Simulation summary

## amorphous 1:4:1 indium-gallium-zinc oxide, Ga atom (bonded to 6 O; 3.73 Å from the defect) at interstitial H (charge -1; as H on metal; nearest metals Ga at 1.6 Å, Ga at 1.7 Å, Ga at 2.9 Å, Ga at 3.1 Å and Ga at 3.2 Å)
HSE06 on r2SCAN geometries results
remark: such values missed their lab check; a learned potential made the glass; usually not the lowest form at this charge; the sign means little, as η is near 1
⁷¹Ga QCC (C_Q): -12.9 MHz